DFT results

Calculations on monoclinic KNa3Np2S6 (C2/m) with r²SCAN shifted to the HSE06 gap yield a refractive index at 589 nm (at 17° from c) of 2.22, a refractive index at 589 nm (at 12° from b) of 2.41 and a refractive index at 589 nm (at 31° from a) of 2.53.
With r²SCAN shifted to the HSE06 gap, we obtain for tetragonal TiGeO4 (I-4m2) a refractive index at 589 nm (across c) of 2.12 and a refractive index at 589 nm (along c) of 2.18.
With r²SCAN shifted to the HSE06 gap, we obtain for monoclinic copper uranate (P21/c) a refractive index at 589 nm (at 3° from c) of 2.19, a refractive index at 589 nm (at 4° from b) of 2.30 and a refractive index at 589 nm (nearly perpendicular to the bc plane) of 2.43.
Calculations on orthorhombic Sr2Mn2O5 (Cmmm) with r²SCAN+U shifted to the HSE06 gap yield a refractive index at 589 nm (along a) of 2.34, a refractive index at 589 nm (along b) of 2.48 and a refractive index at 589 nm (along c) of 2.24.
With r²SCAN+U shifted to the HSE06 gap, we obtain for trigonal NaGaUCl6 (P-31c) a refractive index at 589 nm (across c) of 1.83 and a refractive index at 589 nm (along c) of 1.82.
With r²SCAN+rVV10 shifted to the HSE06 gap, we obtain for rhombohedral Na2AgSbCl6 (R3) a refractive index at 589 nm (across c) of 2.07 and a refractive index at 589 nm (along c) of 2.08.
Calculations on C19H13ClN2O2 (P-1) with r²SCAN+rVV10 shifted to the HSE06 gap yield a refractive index at 589 nm (at 36° from b) of 1.91, a refractive index at 589 nm (at 36° from c) of 1.99 and a refractive index at 589 nm (at 25° from a) of 2.11.
Calculations on orthorhombic (HNO3)(XeF2) (Pnma) with r²SCAN+rVV10 shifted to the HSE06 gap yield a refractive index at 589 nm (along a) of 1.82, a refractive index at 589 nm (along b) of 1.44 and a refractive index at 589 nm (along c) of 1.80.
With r²SCAN+rVV10 shifted to the HSE06 gap, we obtain for orthorhombic K2HfSeS2 (Cmcm) a refractive index at 589 nm (along a) of 2.17, a refractive index at 589 nm (along b) of 2.27 and a refractive index at 589 nm (along c) of 2.41.
Calculations on orthorhombic KNa5Se3 (Cmcm) with r²SCAN+rVV10 shifted to the HSE06 gap yield a refractive index at 589 nm (along a) of 2.04, a refractive index at 589 nm (along b) of 2.05 and a refractive index at 589 nm (along c) of 2.05.
Calculations on MgC2O4 (P21/c) with r²SCAN shifted to the HSE06 gap yield a refractive index at 589 nm (nearly perpendicular to the ab plane) of 1.59, a refractive index at 589 nm (along b) of 1.60 and a refractive index at 589 nm (at 4° from a) of 1.85.
With r²SCAN+rVV10 shifted to the HSE06 gap, we obtain for RbZnRuCl6 (P312) a refractive index at 589 nm (across c) of 2.26 and a refractive index at 589 nm (along c) of 1.85.
With r²SCAN shifted to the HSE06 gap, we obtain for tetragonal LaBiO2Te (I4mm) a refractive index at 589 nm (across c) of 3.77 and a refractive index at 589 nm (along c) of 3.14.
Calculations on monoclinic K2Cu2PdCl6 (C2/m) with r²SCAN+rVV10 shifted to the HSE06 gap yield a refractive index at 589 nm (along a) of 1.90, a refractive index at 589 nm (perpendicular to the ab plane) of 2.82 and a refractive index at 589 nm (along b) of 3.88.
With r²SCAN shifted to the HSE06 gap, we obtain for BaUO2(PO4)F (P21/c) a refractive index at 589 nm (along b) of 1.75, a refractive index at 589 nm (at 15° from a) of 1.77 and a refractive index at 589 nm (at 18° from c) of 1.82.
Calculations on RaEu2PdO5 (P4/mbm) with r²SCAN shifted to the HSE06 gap yield a refractive index at 589 nm (across c) of 3.20 and a refractive index at 589 nm (along c) of 3.37.
Calculations on monoclinic AgCrP2Se6 (C2) with r²SCAN+rVV10 shifted to the HSE06 gap yield a refractive index at 589 nm (perpendicular to the ab plane) of 2.86, a refractive index at 589 nm (along a) of 3.72 and a refractive index at 589 nm (along b) of 3.78.
With r²SCAN shifted to the HSE06 gap, we obtain for monoclinic InAl2P3 (Cc) a refractive index at 589 nm (at 18° from c) of 3.01, a refractive index at 589 nm (along b) of 3.03 and a refractive index at 589 nm (at 37° from a) of 3.04.
Calculations on orthorhombic SrTbCuTe3 (Cmcm) with r²SCAN+rVV10 shifted to the HSE06 gap yield a refractive index at 589 nm (along a) of 3.28, a refractive index at 589 nm (along b) of 3.33 and a refractive index at 589 nm (along c) of 3.34.
With r²SCAN shifted to the HSE06 gap, we obtain for tetragonal LiAgPdCl6 (P42nm) a refractive index at 589 nm (across c) of 2.55 and a refractive index at 589 nm (along c) of 2.02.
With r²SCAN+U shifted to the HSE06 gap, we obtain for trigonal manganese pyroantimonate a refractive index at 589 nm (across c) of 1.98 and a refractive index at 589 nm (along c) of 1.99.
With r²SCAN+rVV10 shifted to the HSE06 gap, we obtain for C14H12N2O3S (P-1) a refractive index at 589 nm (at 35° from a) of 1.78, a refractive index at 589 nm (at 36° from b) of 1.86 and a refractive index at 589 nm (at 41° from c) of 1.99.
Calculations on monoclinic RbInSb (C2/m) with r²SCAN+rVV10 shifted to the HSE06 gap yield a refractive index at 589 nm (at 45° from a) of 3.10, a refractive index at 589 nm (at 13° from c) of 4.02 and a refractive index at 589 nm (along b) of 4.12.
With r²SCAN+rVV10 shifted to the HSE06 gap, we obtain for trigonal TlPbSbBr6 (P-31c) a refractive index at 589 nm (across c) of 2.40 and a refractive index at 589 nm (along c) of 2.39.
Calculations on NaCa2CeO4 (I4/mmm) with r²SCAN+U shifted to the HSE06 gap yield a refractive index at 589 nm (across c) of 1.89 and a refractive index at 589 nm (along c) of 1.92.
With r²SCAN shifted to the HSE06 gap, we obtain for monoclinic SrCaLaBiO6 (Pc) a refractive index at 589 nm (at 47° from c) of 2.03, a refractive index at 589 nm (along b) of 2.05 and a refractive index at 589 nm (at 13° from a) of 2.06.
Calculations on C13H15Cl2NO3Ru (P-1) with r²SCAN+rVV10 shifted to the HSE06 gap yield a refractive index at 589 nm (at 36° from b) of 1.76, a refractive index at 589 nm (at 34° from a) of 1.86 and a refractive index at 589 nm (at 37° from c) of 1.93.
With r²SCAN+rVV10 shifted to the HSE06 gap, we obtain for K4BiH (Cmcm) a refractive index at 589 nm (along a) of 2.74, a refractive index at 589 nm (along b) of 2.90 and a refractive index at 589 nm (along c) of 2.89.
With r²SCAN+rVV10 shifted to the HSE06 gap, we obtain for monoclinic KEuPSe4 (P21/m) a refractive index at 589 nm (at 14° from b) of 1.98, a refractive index at 589 nm (at 26° from c) of 2.12 and a refractive index at 589 nm (at 40° from a) of 2.29.
With r²SCAN shifted to the HSE06 gap, we obtain for Li2PdF4 (P21/c) a refractive index at 589 nm (at 25° from a) of 1.57, a refractive index at 589 nm (at 29° from c) of 1.68 and a refractive index at 589 nm (along b) of 1.70.
With r²SCAN shifted to the HSE06 gap, we obtain for Na2ScPuS4 (P2/m) a refractive index at 589 nm (nearly perpendicular to the ab plane) of 2.24, a refractive index at 589 nm (along b) of 2.62 and a refractive index at 589 nm (at 3° from a) of 2.65.
With r²SCAN+rVV10 shifted to the HSE06 gap, we obtain for monoclinic C10H10CuN4O6 (P21/c) a refractive index at 589 nm (at 50° from a) of 1.53, a refractive index at 589 nm (along b) of 1.90 and a refractive index at 589 nm (at 37° from c) of 1.90.